HSE06 gives the Cd(Ge) defect in α-Ge (at the measured lattice, charge 0, spin 1, about C3v symmetry, nucleus: Ge with 4 Ge at 2.41 to 2.45 Å, 2.41 Å from the atom with the most spin, mean of 3 alike) (remark: probably depends on the cell's size; sensitive to the k-mesh; the isotropic part lacks core polarization) a ⁷³Ge principal hyperfine coupling constant of smallest magnitude of 0.81 MHz, a ⁷³Ge hyperfine principal value A2 (ordered by magnitude) of 1.50 MHz and a largest-magnitude principal value of the ⁷³Ge hyperfine tensor of 1.97 MHz.

HSE06 predicts that the Ni(Ge) defect in rutile GeO2 (P42/mnm) (charge -2, spin 1, about D2h symmetry, nucleus: Ge with 6 O at 1.81 to 1.96 Å, 3.39 Å from the atom with the most spin, mean of 4 alike) (remark: the isotropic part lacks core polarization) has a ⁷³Ge principal hyperfine coupling constant of smallest magnitude of -0.90 MHz, a ⁷³Ge hyperfine principal value A2 (ordered by magnitude) of -1.01 MHz and a largest-magnitude principal value of the ⁷³Ge hyperfine tensor of -1.22 MHz.